First-principles data

Q: What does rev-vdW-DF2 give for the reaction IrCp(CO)2* → IrCp(CO)* + CO* on Ir(211) precovered with 7.7 NH per nm² (1.82 nm² surface supercell) (remark: this method missed its lab check on clean surfaces' barriers)?
A: The activation energy from the adsorbed reactant is 0.34 eV, the transition-state level on the energy profile, with the gas-phase reactant as zero is -2.46 eV and the transition-state energy relative to that on the clean surface, both referenced to the gas phase is 2.37 eV.